Computed values

When RuHfPb2O6 (P4/mmm) (at 5 GPa) is calculated with DFT (PBE), the average volume per atom is 13.1 A^3/atom. We ran DFT (PBE) on Sc7InN8 (P2/m) (+1.5% biaxial strain in the (001) plane) and found that its average volume per atom is 12.0 A^3/atom.